Simulation summary

| Compound | Space group | System | Theory | Remark | Result |
|---|---|---|---|---|---|
| Ca-Ag compound CaAg3 | #221 | - | PW91 | doubtful | density of states within about 0.4 eV of the Fermi energy 0.446 states/eV per atom |
| NaCl-type ScSb | - | (001)-oriented surface, 5.9 Å thin film | DFT-PBE | doubtful | density of states within about 0.2 eV of the Fermi energy 0.139 states/eV per atom |
| indium bromide (InBr3) | #12 | two-dimensional (2D) nanosheet, 1-layer-thick film | PBE+D3(BJ) | - | energy of cleavage 0.2 J/m2 |
| rhodium platinum oxide (RhPtO4) | #65 | neutral O vacancy (next to 2 Pt and 1 Rh), 24-atom cell, chemical potentials of the pure elements | DFT-PBEsol | - | ΔEf 2.7 eV |